{"formula": "TlCdVO4", "sg": "P21/m", "xc": "r2SCAN+rVV10", "nearest neighbours (V–O) [Å]": 1.67, "nearest neighbours (Cd–O) [Å]": 2.23, "nearest neighbours (Tl–O) [Å]": 2.51}
{"formula": "Hg2Zn2OF6", "sg": "Fd-3m", "xc": "r²SCAN", "elastic constant (C11) [GPa]": 160, "elastic constant (C12) [GPa]": 91.1, "elastic constant (C44) [GPa]": 26.6}